SiC [I212121] by DFT-r2SCAN -> longest C–X distance (X = first-shell neighbor) 1.635 Å